DFT results

Si(110)–H (one H per top Si atom) modified by 6.4 nm⁻² of added H, recoil ejection of H from the surface, outermost H atom with 1 H-Si bond to the surface, recoil along the outward surface normal, 1.25 nm² cell, 0 K by r2SCAN (remark: Bader's method divides the host's own bonds unreliably) => average net atomic charge (Bader) per Si atom bonded to it before the recoil is applied 1.92 e